transition-state theory on HSE06-D3(BJ)//r2SCAN+rVV10 (no better than guessing on published processes) run on bare (100)-oriented Si substrate with p(2×2)-ordered buckled dimers vs. an a-HfO₂ substrate with 6.7 surface OH groups/nm², initial uptake of methylsilane with no inhibitor, gas-phase precursor at a pressure of 10 Pa (remark: r2SCAN+rVV10 missed its lab check on sticking probabilities; first steps on ideal surfaces, not a film's selectivity; one patch of a glass that a learned potential made; this approach missed its lab check on selectivity; uptake on bare Si may be too low) finished: log10 of the uptake-rate selectivity for bare Si over HfO₂ at 400 °C = 4.5, log10 of the uptake-rate selectivity for bare Si over HfO₂ at 500 °C = 3.9